Calculated properties

LiCuMgSiSe2S2 (space group P-42_1m)
functional: r²SCAN
E_f: -0.96 eV/atom

CaCdIn4Se4S4 (space group F-43m)
functional: r2SCAN+rVV10
bulk modulus B0: 63 GPa